DFT results

Within HSE03, F<sub>6</sub>GaNb (P312) ((0001) biaxial strain, ε = +0.8%) is found to have a theoretical smallest direct gap of 3.978 eV.
2H-CuAlO2 (P63/mmc) was studied in r²SCAN+D3(BJ)-ATM, where its theoretical smallest direct gap equals 2.817 eV.
Within HSE, HfSnO4 (P21/c) is found to have a theoretical smallest direct gap of 4.383 eV.
AlInN<sub>3</sub>Sc (P3m1) ((0001) biaxial strain, ε = -1%) was studied in QSGW, where its theoretical smallest direct gap equals 3.937 eV.
CdSe (P4<sub>2</sub>/mnm) (shear strain of +2.4% between the [110] and [001] directions) was studied in DFT-LDA, where its theoretical smallest direct gap equals 0.403 eV. In experiments on unstrained CdSe (P63mc), the band gap is 1.7 eV (bulk).
Within SCAN0, AlAsGaSb (Pmc2<sub>1</sub>) ((100) biaxial strain, ε = -0.5%) is found to have a theoretical smallest direct gap of 1.655 eV, an energy difference ΔE with respect to the unstrained lattice of 0.866 meV per atom and a mean in-plane stress (negative in compression) of -0.738 GPa.
Within mTASK, P (Amm2) ((001) biaxial strain, ε = +2%) is found to have a theoretical smallest direct gap of 1.773 eV. Measurements on unstrained P (black phosphorus, Cmce) find a band gap of 0.3 eV (bulk).
Be<sub>5</sub>MgS<sub>2</sub>Te<sub>4</sub> (P3m1) (under uniaxial strain of -3% in the [0001] direction) was studied in GGA-PBEsol, where its theoretical smallest direct gap equals 1.074 eV.
Within r²SCAN0, ClH<sub>2</sub>Se (P1) (external pressure of 4 GPa) is found to have a theoretical smallest direct gap of 4.368 eV.
Within mBJ, Bi<sub>2</sub>Ca<sub>2</sub>SSr<sub>2</sub> (I4/mmm) (under uniaxial strain of -4.5% in the [001] direction) is found to have a theoretical smallest direct gap of 1.160 eV.
Within HSE, Ag<sub>2</sub>GeHgSe<sub>2</sub>Te<sub>2</sub> (Fmm2) (under uniaxial strain of +1.5% in the [100] direction) is found to have a theoretical smallest direct gap of 0.403 eV, an energy difference ΔE with respect to the unstrained lattice of 0.779 meV per atom and a σ (uniaxial, tension positive) of 0.586 GPa.
Al<sub>2</sub>InO<sub>6</sub>Y (R-3) was studied in r²SCAN+rVV10, where its theoretical smallest direct gap equals 4.608 eV.
Within HSE, GeSi<sub>6</sub>Sn<sub>3</sub> (R3m) is found to have a theoretical smallest direct gap of 0.373 eV.
Within HSE, Li3NbSeTe3 (R3m) is found to have a theoretical smallest direct gap of 1.008 eV.
Within HSE, O<sub>5</sub>Sn<sub>2</sub>Zn (Cmcm) is found to have a theoretical smallest direct gap of 3.037 eV.
Within SOGGA, O<sub>3</sub>ScY (R3c) is found to have a theoretical smallest direct gap of 4.471 eV.
CaClI (C2/m) (under uniaxial strain of +3% in the [001] direction) was studied in r²SCAN+D3(BJ), where its theoretical smallest direct gap equals 4.569 eV.
As<sub>5</sub>B<sub>2</sub>Ga<sub>2</sub>In (R3m) (external pressure of 1.5 GPa) was studied in HSE, where its theoretical smallest direct gap equals 0.253 eV.
BiK<sub>2</sub>Na (P6<sub>3</sub>/mmc) (-3% biaxial strain in (0001), no Poisson relaxation) was studied in HSE, where its theoretical smallest direct gap equals 0.446 eV, its energy difference ΔE with respect to the unstrained lattice equals 9.230 meV per atom and its mean in-plane stress (negative in compression) equals -1.331 GPa.
Within WC, Ba<sub>2</sub>FInO<sub>3</sub> (P4/nmm) ((001) biaxial strain, ε = -2%) is found to have a theoretical smallest direct gap of 2.971 eV.
Within DFT-LDA, ZnIr2S4 (Fd-3m) (on the lattice of ZnIr2Se4) is found to have a theoretical smallest direct gap of 0.705 eV.
rock salt MgSe ((001) biaxial strain, ε = -1%) was studied in QSGW, where its theoretical smallest direct gap equals 4.638 eV. Experimentally, unstrained MgSe (zinc blende, F-43m) has a band gap of 4.05 eV (300 K).
Within HSE, Si<sub>7</sub>Sn (Cm) is found to have a theoretical smallest direct gap of 1.054 eV.
Within HSE, SnPtS4 (Imma) (on the lattice of SnPtSe4) is found to have a theoretical smallest direct gap of 2.026 eV.